Computed values

[r2SCAN+DMFT at 600 K with no U on the anions] Nb6V3O11 (space group P-3m1, no. 164), double counting: following, bands: r2scan, kelvin: 600, wavelength: 633: R(633 nm) from DMFT = 38 %, DMFT-calculated linear absorption coefficient for 633 nm light = 17.1 per μm
[r2SCAN+DMFT at 600 K with no U on the anions] CuCrSe2 (space group R3m), double counting: following, bands: r2scan, kelvin: 600, wavelength: 633: R(633 nm) from DMFT = 40 %, DMFT-calculated linear absorption coefficient for 633 nm light = 36.5 per μm, photon energy at which an insulator's DMFT absorption coefficient reaches 5 μm⁻¹ = 1.0 eV, DMFT-calculated solar absorptivity of the insulator at a film thickness of 200 nm = 88 %
[r2SCAN+DMFT at 600 K with no U on the anions] Ni2O3 (space group R-3), double counting: following, bands: r2scan, kelvin: 600, wavelength: 633: R(633 nm) from DMFT = 38 %, DMFT-calculated linear absorption coefficient for 633 nm light = 36.2 per μm, photon energy at which an insulator's DMFT absorption coefficient reaches 5 μm⁻¹ = 0.6 eV, DMFT solar absorptance of a 200 nm film = 97 %
[r2SCAN+DMFT at 600 K with no U on the anions and a fixed double counting] La2NiO4 (space group P42/ncm), double counting: fixed, bands: r2scan, kelvin: 600, wavelength: 633: R(633 nm) from DMFT = 14 %, DMFT-calculated linear absorption coefficient for 633 nm light = 2.0 per μm, photon energy at which an insulator's DMFT absorption coefficient reaches 5 μm⁻¹ = 1.4 eV, DMFT-calculated solar absorptivity of the insulator at a film thickness of 200 nm = 56 %
[r2SCAN+DMFT at 600 K with no U on the anions] NbV3O6 (space group R3, no. 146), double counting: following, bands: r2scan, kelvin: 600, wavelength: 633: R(633 nm) from DMFT = 23 %, DMFT-calculated linear absorption coefficient for 633 nm light = 15.2 per μm, photon energy at which an insulator's DMFT absorption coefficient reaches 5 μm⁻¹ = 1.1 eV, DMFT solar absorptance of a 200 nm film = 81 %
[r2SCAN+DMFT at 600 K with no U on the anions] YTiO3 (space group P-1), double counting: following, bands: r2scan, kelvin: 600, wavelength: 633: R(633 nm) from DMFT = 38 %, DMFT-calculated linear absorption coefficient for 633 nm light = 36.8 per μm, photon energy at which an insulator's DMFT absorption coefficient reaches 5 μm⁻¹ = 0.9 eV, DMFT-calculated solar absorptivity of the insulator at a film thickness of 200 nm = 85 %
[r2SCAN+DMFT at 600 K with no U on the anions] CrVWO6 (space group P4_2nm, no. 102), double counting: following, bands: r2scan, kelvin: 600, wavelength: 633: R(633 nm) from DMFT = 22 %, DMFT-calculated linear absorption coefficient for 633 nm light = 9.9 per μm, photon energy at which an insulator's DMFT absorption coefficient reaches 5 μm⁻¹ = 1.3 eV, DMFT-calculated solar absorptivity of the insulator at a film thickness of 200 nm = 76 %
[r2SCAN+DMFT at 600 K with no U on the anions] YMoO3 (space group Pnma), double counting: following, bands: r2scan, kelvin: 600, wavelength: 633: R(633 nm) from DMFT = 18 %, DMFT-calculated linear absorption coefficient for 633 nm light = 15.3 per μm, photon energy at which an insulator's DMFT absorption coefficient reaches 5 μm⁻¹ = 1.2 eV, DMFT solar absorptance of a 200 nm film = 69 %
[r2SCAN+DMFT at 600 K with no U on the anions] TaVO4 (space group I4_1md, no. 109), double counting: following, bands: r2scan, kelvin: 600, wavelength: 633: R(633 nm) from DMFT = 17 %, DMFT-calculated linear absorption coefficient for 633 nm light = 4.5 per μm, photon energy at which an insulator's DMFT absorption coefficient reaches 5 μm⁻¹ = 2.3 eV, DMFT solar absorptance of a 200 nm film = 51 %
[r2SCAN+DMFT at 600 K with no U on the anions] Nb3V2O6 (space group R3), double counting: following, bands: r2scan, kelvin: 600, wavelength: 633: R(633 nm) from DMFT = 35 %, DMFT-calculated linear absorption coefficient for 633 nm light = 14.4 per μm, photon energy at which an insulator's DMFT absorption coefficient reaches 5 μm⁻¹ = 1.5 eV, DMFT-calculated solar absorptivity of the insulator at a film thickness of 200 nm = 68 %